Calculated properties

Crystal, Space group, Theory, Result
Ca₂Cu₆As₅, #139, r2SCAN, Im ε_inter at ħω = 0.5 eV 22; Im ε_inter at ħω = 0.75 eV 15; Im ε_inter at ħω = 1 eV 17; Im ε_inter at ħω = 1.25 eV 17; Im ε_inter at ħω = 1.5 eV 17; Im ε_inter at ħω = 2 eV 16
La₂Pt₂Te, #127, r2SCAN+rVV10, Im ε_inter at ħω = 0.5 eV 26; Im ε_inter at ħω = 0.75 eV 27; Im ε_inter at ħω = 1 eV 20; Im ε_inter at ħω = 1.25 eV 25; Im ε_inter at ħω = 1.5 eV 29; Im ε_inter at ħω = 2 eV 16
Y₂AgZn₃, #69, r2SCAN, Im ε_inter at ħω = 3 eV 5.1; Im ε_inter at ħω = 5 eV 7.2
LaMg₇, #187, r2SCAN, Im ε_inter at ħω = 0.5 eV 146; Im ε_inter at ħω = 0.75 eV 70; Im ε_inter at ħω = 1 eV 49; Im ε_inter at ħω = 1.25 eV 39; Im ε_inter at ħω = 1.5 eV 33; Im ε_inter at ħω = 2 eV 16
niobium indium carbide, #160, r2SCAN, Im ε_inter at ħω = 0.5 eV 16; Im ε_inter at ħω = 0.75 eV 19; Im ε_inter at ħω = 1 eV 25; Im ε_inter at ħω = 1.25 eV 21; Im ε_inter at ħω = 1.5 eV 23; Im ε_inter at ħω = 2 eV 18
half-Heusler TiPdSb, -, r2SCAN, Im ε_inter at ħω = 3 eV 21; Im ε_inter at ħω = 5 eV 9.4
La₂NiPd, #11, r2SCAN, Im ε_inter at ħω = 0.5 eV 39; Im ε_inter at ħω = 0.75 eV 25; Im ε_inter at ħω = 1 eV 18; Im ε_inter at ħω = 1.25 eV 19; Im ε_inter at ħω = 1.5 eV 21; Im ε_inter at ħω = 2 eV 20
HfZrAs, #62, r2SCAN, Im ε_inter at ħω = 3 eV 14; Im ε_inter at ħω = 5 eV 10
YPt₂CuAl, #119, r2SCAN, Im ε_inter at ħω = 0.5 eV 69; Im ε_inter at ħω = 0.75 eV 67; Im ε_inter at ħω = 1 eV 50; Im ε_inter at ħω = 1.25 eV 22; Im ε_inter at ħω = 1.5 eV 15; Im ε_inter at ħω = 2 eV 12
LaIrB, #64, r2SCAN, Im ε_inter at ħω = 0.5 eV 75; Im ε_inter at ħω = 0.75 eV 36; Im ε_inter at ħω = 1 eV 21; Im ε_inter at ħω = 1.25 eV 16; Im ε_inter at ħω = 1.5 eV 15; Im ε_inter at ħω = 2 eV 14
ScAgAs₂, #129, r2SCAN, Im ε_inter at ħω = 3 eV 15; Im ε_inter at ħω = 5 eV 7.4
USbSe, #129, r2SCAN+rVV10, Im ε_inter at ħω = 3 eV 8.9; Im ε_inter at ħω = 5 eV 12
bismuth antimonide, #10, r2SCAN+rVV10, Im ε_inter at ħω = 3 eV 11; Im ε_inter at ħω = 5 eV 4.1
NbMnRuSn, #216, r2SCAN, Im ε_inter at ħω = 0.5 eV 56; Im ε_inter at ħω = 0.75 eV 30; Im ε_inter at ħω = 1 eV 25; Im ε_inter at ħω = 1.25 eV 26; Im ε_inter at ħω = 1.5 eV 22; Im ε_inter at ħω = 2 eV 22
K3Ag2SnCl9, P-3m1, r2SCAN+rVV10, Im ε_inter at ħω = 3 eV 1.8; Im ε_inter at ħω = 5 eV 1.7
Sc₄MgC₂Te, #187, r2SCAN, Im ε_inter at ħω = 3 eV 6.6; Im ε_inter at ħω = 5 eV 9.3
Th2RuB10, Pbam, r2SCAN, Im ε_inter at ħω = 0.5 eV 40; Im ε_inter at ħω = 0.75 eV 24; Im ε_inter at ħω = 1 eV 20; Im ε_inter at ħω = 1.25 eV 17; Im ε_inter at ħω = 1.5 eV 13; Im ε_inter at ħω = 2 eV 11
Sr₃Zn₃Al₈, #71, r2SCAN, Im ε_inter at ħω = 0.5 eV 73; Im ε_inter at ħω = 0.75 eV 60; Im ε_inter at ħω = 1 eV 43; Im ε_inter at ħω = 1.25 eV 31; Im ε_inter at ħω = 1.5 eV 27; Im ε_inter at ħω = 2 eV 28
ZrTi₂AuN, #123, r2SCAN, Im ε_inter at ħω = 0.5 eV 25; Im ε_inter at ħω = 0.75 eV 25; Im ε_inter at ħω = 1 eV 38; Im ε_inter at ħω = 1.25 eV 27; Im ε_inter at ħω = 1.5 eV 26; Im ε_inter at ħω = 2 eV 21
LaIrSiP, #129, r2SCAN, Im ε_inter at ħω = 0.5 eV 2.4; Im ε_inter at ħω = 0.75 eV 1.9; Im ε_inter at ħω = 1 eV 4.6; Im ε_inter at ħω = 1.25 eV 7.9; Im ε_inter at ħω = 1.5 eV 9.5; Im ε_inter at ħω = 2 eV 9.0
Sc₄Co₃Pt, #47, r2SCAN, Im ε_inter at ħω = 3 eV 16; Im ε_inter at ħω = 5 eV 9.5
HoVB4, Pbam, r2SCAN, Im ε_inter at ħω = 0.5 eV 38; Im ε_inter at ħω = 0.75 eV 29; Im ε_inter at ħω = 1 eV 28; Im ε_inter at ħω = 1.25 eV 24; Im ε_inter at ħω = 1.5 eV 20; Im ε_inter at ħω = 2 eV 17
MnCo3, I4/mmm, r2SCAN, Im ε_inter at ħω = 0.5 eV 31; Im ε_inter at ħω = 0.75 eV 41; Im ε_inter at ħω = 1 eV 33; Im ε_inter at ħω = 1.25 eV 29; Im ε_inter at ħω = 1.5 eV 28; Im ε_inter at ħω = 2 eV 19
Mg₂Zn₂In₃, #65, r2SCAN, Im ε_inter at ħω = 0.5 eV 109; Im ε_inter at ħω = 0.75 eV 95; Im ε_inter at ħω = 1 eV 77; Im ε_inter at ħω = 1.25 eV 46; Im ε_inter at ħω = 1.5 eV 36; Im ε_inter at ħω = 2 eV 24